Computed values

Q: What does r2SCAN+rVV10 with HSE06 band edges give for the orthorhombic SrY2O4(001)/tetragonal SnO2(110) heterointerface?
A: The valence band step from SnO2 to SrY2O4 is 1.55 eV and the conduction band step from SnO2 to SrY2O4 is 4.00 eV.